Computed values

Compound & Case & Method & Hirshfeld charge of W in the first product [e] & Length of the newly formed Si–Cl bond in the second product [Å] & Mayer bond order of the new Si-Cl bond in the second product & Hirshfeld charge q(Si) at the reaction site of product 2 [e] \\
\hline
gas-phase reaction WCl5 + Si(OSiH3)3 → WCl4 + SiCl(OSiH3)3 & second reactant: a molecular model of an E′ centre, which is a threefold Si with an unpaired electron; surface modeled: silica & ωB97X-D3(BJ) & 0.48 & 2.06 & 1.12 & 0.57 \\